Mn3N2 (R-3c), (0001) surface, 9.1 Å film by DFT-LDA → magnetization M 1.01 μ_B/atom
IrNiO4 (I41md) by GGA-PBEsol → transverse wave speed cT in a polycrystalline solid 2.328 km s⁻¹, Debye temperature ΘD from the average sound velocity 367.5 K
In2GaAlAs4 (P3m1), Zn substituting for Al, 1 in 4 by r²SCAN → length of lattice vector a 4.136 Å, unit cell dimension c 13.77 Å, average nearest-neighbor distance at the 4-coordinate dopant site 2.485 Å, relative variation of the volume per atom -0.374 %
Ca2CuFeO3S, (100) film, about 8 Å thick, with Mn for the outermost Fe by optPBE-vdW → electron work function 3.81 eV
Ir4Co, (0001)-cut slab, about 11 Å thick ({111} on the underlying cubic axes) by DFT-LDA → mean density of states in a window of roughly ±0.2 eV centred on EF 1.309 states/eV per atom, near-EF spin polarization -7.06 %, highest spin moment of any atom 1.336 μ_B
Ga3AlN2P2 (P1), neutral Al-on-P antisite (site 3 of 4), 32-atom cell, from the pure elements by r²SCAN (remark: doubtful) → defect formation energy 2.97 eV
zinc-blende gallium mononitride, Rh_Ga, 1 in 16 by GGA-PBEsol → total spin moment ms of the cell 2 μ_B, highest spin moment of any atom 0.913 μ_B
Ba3CaRu4O12 (Amm2, no. 38) by SevenNet-0 (machine-learned potential) → volume per atom 13.1 A^3/atom